formula; symmetry; case; method; remark; result
monoclinic HfO2; P21/c; pair made of a substitutional C impurity at the O site and a substitutional Ca impurity at the Hf site, charge 0, spin 1, on the O site with 3 Hf at a mean 2.08 Å, about C1 symmetry, nucleus: O with 4 Hf at 2.10 to 2.28 Å, 2.57 Å from the atom with the most spin; r2SCAN on HSE06 geometries; in a test radical the isotropic part was over 25% off the all-electron value; "isotropic ¹⁷O hyperfine coupling a -14.6 MHz; axial ¹⁷O hyperfine coupling b (A∥ = a + 2b) -3.29 MHz"
theta-Al2O3; C2/m; Ga on Al's site next to a vacancy of O, charge +1, spin 1/2, on the Al site with 4 O at a mean 1.77 Å and the O site with 3 Al at a mean 1.83 Å, about Cs symmetry, nucleus: O with 3 Al at 1.76 to 1.83 Å, 3.34 Å from the atom with the most spin, mean of 2 alike; PBEsol on HSE06 geometries; this charge is never the stable one; "isotropic ¹⁷O hyperfine coupling a -9.95 MHz; axial ¹⁷O hyperfine coupling b (A∥ = a + 2b) -2.38 MHz; quadrupole coupling eQVzz/h of ¹⁷O 4.05 MHz; net spin on the atom (in its Voronoi cell) 0.021 electrons"